First-principles data

Within r²SCAN+D4, BiAu3S3 in P63 is found to have an enthalpy of formation of -0.02 eV per atom. Within DFT-PBE, Rb3Yb2H7 in I4/mmm is found to have an enthalpy of formation of -0.30 eV per atom. Within r²SCAN+rVV10, K2LiYBi2 in Pmc21 is found to have an enthalpy of formation of -0.72 eV per atom. Within DFT-r2SCAN, Ti2MoSi6 in C222 is found to have an enthalpy of formation of -0.51 eV per atom.